HSE06 gives the (110) surface of ZrTiCoPd (space group P4mm) (8.3 Å film) (remark: doubtful: it includes the strain energy of another functional's geometry) a surface energy of 1.7 J/m^2. LDA gives the (110) facet of GeIn$_2$Te (space group I$\bar{4}$2d) (d$_{slab}$ = 6.8 Å) (remark: doubtful: it includes the strain energy of another functional's geometry) a surface energy of 0.6 J/m^2. Experiment gives Ag (Fm-3m) a mean surface energy of 1.14 J/m². HSE06 gives the (11-20) surface of 4H-Ag (space group P63/mmc) (5.7 Å film) (remark: doubtful: it includes the strain energy of another functional's geometry) a surface energy of 0.9 J/m^2. HISS predicts that the (001) facet of CdGe$_2$O$_6$Sn (space group C2/c) (d$_{slab}$ = 10.5 Å) (remark: doubtful: it includes the strain energy of another functional's geometry) has a surface energy of 0.5 J/m^2. HSE06 gives the (110) facet of Ni$_4$Sc$_5$Zn (space group P4/mmm) (d$_{slab}$ = 4.5 Å) (remark: doubtful: it includes the strain energy of another functional's geometry) a surface energy of 1.3 J/m^2. r2SCAN+SOC gives the (0001) surface of Ta2Mo5 (space group R-3m) (19.3 Å film) (remark: doubtful: it includes the strain energy of another functional's geometry) a surface energy of 3.1 J/m^2. BLYP predicts that the (10$\bar{1}$0) facet of Cu$_2$In$_3$Mg$_3$Rh (space group P$\bar{6}$2m) (d$_{slab}$ = 13.1 Å) (remark: doubtful: it includes the strain energy of another functional's geometry) has a surface energy of 0.6 J/m^2. r2SCAN gives the (10$\bar{1}$0) facet of Fe$_5$Sn (space group P$\bar{3}$m1) (d$_{slab}$ = 3.5 Å) a surface energy of 2.1 J/m^2. HSE03 predicts that the (11$\bar{2}$0) facet of MgPd$_2$Sr (space group R$\bar{3}$m) (d$_{slab}$ = 4.5 Å) (remark: doubtful: it includes the strain energy of another functional's geometry) has a surface energy of 0.9 J/m^2. r2SCAN predicts that the (110) facet of BaO$_3$Sn$_2$ (space group C2/c) (d$_{slab}$ = 10.0 Å) has a surface energy of 0.5 J/m^2. HISS predicts that the (001) facet of Mo$_6$W (space group I4/mmm) (d$_{slab}$ = 11.0 Å) (remark: doubtful: it includes the strain energy of another functional's geometry) has a surface energy of 4.1 J/m^2. HSE03 predicts that the (10-10) surface of Ti4Ru (space group R-3m) (5.1 Å film) (remark: doubtful: it includes the strain energy of another functional's geometry) has a surface energy of 2.5 J/m^2. r2SCAN predicts that the (001) facet of Co$_3$Ni$_2$Pt (space group I4$_1$/amd) (d$_{slab}$ = 15.8 Å) has a surface energy of 2.6 J/m^2. HSE12 predicts that the (100) surface of ScSeS (space group P-1) (3.7 Å film) (remark: doubtful: it includes the strain energy of another functional's geometry) has a surface energy of 0.6 J/m^2. PBEsol predicts that the (10$\bar{1}$0) facet of Au$_2$CNV$_4$ (space group P$\bar{3}$m1) (d$_{slab}$ = 5.0 Å) has a surface energy of 2.7 J/m^2. optB88-vdW predicts that the (0001) facet of Ga$_2$Mg (space group P6$_3$/mmc) (d$_{slab}$ = 10.2 Å) (remark: doubtful: it includes the strain energy of another functional's geometry) has a surface energy of 1.1 J/m^2. LDA predicts that the (010) facet of AlN$_2$Y (space group Pna2$_1$) (d$_{slab}$ = 10.5 Å) (remark: doubtful: it includes the strain energy of another functional's geometry) has a surface energy of 1.7 J/m^2. r2SCAN predicts that the (110) facet of InLaMgSr (space group F$\bar{4}$3m) (d$_{slab}$ = 5.6 Å) has a surface energy of 0.6 J/m^2. r2SCAN-L gives the (101) facet of mercuric sulfide (space group P4$_2$/mnm) (d$_{slab}$ = 14.4 Å) (remark: doubtful: it includes the strain energy of another functional's geometry) a surface energy of 0.0 J/m^2. sX-LDA gives the (110) facet of AuCa$_2$Mg (space group P4/mmm) (d$_{slab}$ = 7.6 Å) (remark: doubtful: it includes the strain energy of another functional's geometry) a surface energy of 0.6 J/m^2. MACE-MPA-0 (machine-learned potential) predicts that the (010) facet of BeTe$_2$Zn (space group Cm) (d$_{slab}$ = 8.2 Å) has a surface energy of 0.3 J/m^2. HSE06 predicts that the (100) surface of IrPtNi2Al4 (space group I4mm) (6.1 Å film) (remark: doubtful: it includes the strain energy of another functional's geometry) has a surface energy of 1.8 J/m^2. PET-OMat-S (machine-learned potential) predicts that the (110) facet of HfIrSn (space group F$\bar{4}$3m) (d$_{slab}$ = 11.1 Å) has a surface energy of 1.3 J/m^2. r2SCAN predicts that the (10-10) surface of FrICl2 (space group R-3m) (10.9 Å film) has a surface energy of 0.1 J/m^2. r2SCAN gives the (110) facet of Se$_4$Ti$_3$ (space group C2/m) (d$_{slab}$ = 10.0 Å) a surface energy of 0.7 J/m^2. EAM (force field) gives the (10-10) surface of Au5Cu (space group P-62m) (17.0 Å film) a surface energy of 1.2 J/m^2. r2SCAN gives the (111) facet of Cl$_6$NbRb$_2$ (space group Fm$\bar{3}$m) (d$_{slab}$ = 17.2 Å) a surface energy of 0.1 J/m^2. LDA gives the (100) facet of CaCu$_4$Mg$_2$ (space group I4/mcm) (d$_{slab}$ = 7.7 Å) (remark: doubtful: it includes the strain energy of another functional's geometry) a surface energy of 1.4 J/m^2. HSE06 gives the (010) facet of AgCu$_2$La$_8$ (space group C2/m) (d$_{slab}$ = 7.7 Å) (remark: doubtful: it includes the strain energy of another functional's geometry) a surface energy of 0.8 J/m^2. r2SCAN predicts that the (11-20) surface of Sr2Ca4La (space group P3m1) (5.8 Å film) has a surface energy of 0.5 J/m^2. r2SCAN predicts that the (110) surface of Nb5CrMn4 (space group P4/mmm) (6.4 Å film) has a surface energy of 2.2 J/m^2. PET-OMat-S (machine-learned potential) predicts that rhombohedral Y$_{2}$SnC(11$\bar{2}$0) surface (space group No. 166) (thickness t = 3.6 Å) has a surface energy of 0.9 J/m^2.